PET-OMat-S (machine-learned potential) predicts that WPt<sub>7</sub> (space group Fm-3m) has a Hill-averaged shear modulus G<sub>H</sub> of 71.04 GPa, a Young's modulus (Voigt–Reuss–Hill average) of 194.7 GPa, an elastic modulus C<sub>11</sub> of 313.7 GPa, an elastic modulus C<sub>12</sub> of 218.8 GPa, an elastic modulus C<sub>44</sub> of 93.11 GPa and a Poisson's ratio (Hill) of 0.370.
DFT-r2SCAN gives Ca<sub>2</sub>Ni<sub>3</sub>As (space group R-3m) a mean atomic volume of 15.9 A^3/atom.
DFT-HSE06 gives Na<sub>2</sub>ScInCl<sub>6</sub> (space group R3) (+2.25% uniaxial strain along [1-100], other dimensions held) a calculated E<sub>g</sub>^dir of 3.745 eV.
GW (G₀W₀@HSE06) gives GaInPAs (space group Pmm2) a calculated E<sub>g</sub>^dir of 1.361 eV.